Calculated properties

[PBE0] Pb3CdTe4 in P-43m: calculated Eg^dir = 1.953 eV
[r²SCAN+D3(BJ)] C12H12N2Te2 in P-1, at 1.5 GPa (remark: doubtful: the cell isn't fully relaxed): calculated Eg^dir = 1.440 eV
[HSE12s] C17H10N5O8Te4 in P-1: calculated Eg^dir = 0.990 eV, harmonic average of the effective mass of holes over crystal directions = 0.916 m_0
[hybrid DFT (HSE06)] ZrSnPtTe6 in Cm: calculated Eg^dir = 0.930 eV
[hybrid DFT (HSE06)] Pb7Se3Te4 in R-3m, R-3m-type order, 14% pairs of dissimilar atoms: calculated Eg^dir = 0.856 eV
[HSEsol] Pb4CdS2Te3 in Cm, at 4 GPa: calculated Eg^dir = 0.960 eV
[HISS] MgBi2O4 in C2/m: calculated Eg^dir = 3.833 eV, harmonic average of the effective mass of holes over crystal directions = 1.217 m_0
[hybrid DFT (HSE06)] Ag2VPO6 in C2/m: calculated Eg^dir = 3.452 eV
[hybrid DFT (HSE06)] RbSbF4 in C2: calculated Eg^dir = 5.738 eV
[DFT-LDA] SrAuO2 in C2/m, -1% uniaxial strain along [010]: calculated Eg^dir = 1.736 eV
[rev-vdW-DF2] In2ZrI6 in R-3: calculated Eg^dir = 1.437 eV
[DD-PBE0] CsGeSbCl6 in P312, keeping the CsGeSbBr6 lattice: calculated Eg^dir = 4.835 eV
[r²SCAN+D3(BJ)] C2F4 in P21/c: calculated Eg^dir = 5.610 eV
[HSE12] Mo3S4Se2 in Cm: calculated Eg^dir = 2.123 eV
[HSE12s] In4Ga2AlAs7 in C2: calculated Eg^dir = 1.032 eV
[DD-RSH-CAM] Al4P3As in R3m, on the lattice of Ga4P3As: calculated Eg^dir = 3.286 eV